Calculated properties

Mg₂GeSe₄ (Fd-3m, No. 227) | PET-MAD-S 1.6 (machine-learned potential) | bulk modulus 60 GPa
SrAs (P-6m2, No. 187), neutral vacant Sr site (site 2 of 2), in the arsenic-rich limit, using a cell of 32 atoms | r²SCAN+D3(BJ) | formation energy 2.30 eV
SrGaBi (Pnma, No. 62) | HSE06 hybrid DFT | density of states within about 0.4 eV of the Fermi level 0.128 states/eV per atom
(001) Hf₂Co₃Si₄ surface (P2₁/c, No. 14), 9.6 Å slab | r²SCAN-L | density of states within about 0.2 eV of the Fermi level 0.643 states/eV per atom
HfGaS (P4/nmm), neutral S-on-Ga antisite, 48-atom cell, from the pure elements | GGA-PBEsol | formation energy -1.37 eV
kesterite-type Cu₂ZnSnS₄, Ca-for-Zn substitution, substitution level 1/4 | GGA-PBEsol | substitution energy -1.71 eV
Hf₂RuSi₂ (C2/m, No. 12) | DFT-LDA | density of states within about 0.4 eV of the Fermi level 0.497 states/eV per atom
PbF₃, (001)-oriented slab, roughly 9 Å in thickness, outermost F sites occupied by Cl | r2SCAN meta-GGA | ionization energy 8.23 eV
YbAuIn2 (Cmcm) | GGA-PBEsol (remark: doubtful: two programs disagree under PBEsol) | formation energy -0.56 eV/atom
Co5Pt3Ni6 (P3m1), Cu substituting for Ni (site 6 of 6), 16.7% Cu | rev-vdW-DF2 | density of states within about 0.4 eV of the Fermi level 1.151 states/eV per atom | spin polarisation near the Fermi level -62.48 % | net spin moment of the cell 12.1 μB | largest spin moment on one atom 1.766 μB
(100) AgCu₆ surface (Immm, No. 71), 6.6 Å slab | EAM (force field) | surface energy 1.36 J/m2
Pb₄O₇Br (Imm2, No. 44), closely spaced impurity pair | r²SCAN+D3(BJ) (remark: doubtful: it includes the strain energy of another functional's geometry) | interaction energy of the pair (negative for attraction) 1.309 eV